Simulation summary

Calculations on cubic barium stannate (uniaxially strained by +1% along [111], zero transverse strain) with CHGNet 0.3.0 (machine-learned potential) yield an elastic strain energy of 0.803 meV atom⁻¹ and a uniaxial stress σ (positive in tension) of 1.741 GPa.
With PBE, we obtain for SnSi₄Ge₅ (I4̄m2) ((001)-plane biaxial strain: -3.6%, cell clamped out of plane) an elastic strain energy of 32.61 meV atom⁻¹ and an avg. in-plane stress (+ = tension) of -6.755 GPa.
With MACE-MPA-0+D3(BJ) (machine-learned potential), we obtain for InGa6AlN8 (P-42m) (+1.2% biaxial strain in the (001) plane) an elastic strain energy of 2.149 meV atom⁻¹ and an avg. in-plane stress (+ = tension) of 2.433 GPa.
With PBE, we obtain for the lithium hafnium tungsten oxide Li₂HfWO₆ (R3) (uniaxially strained by -3% along [0001]) an elastic strain energy of 6.358 meV atom⁻¹ and a uniaxial stress σ (positive in tension) of -6.025 GPa.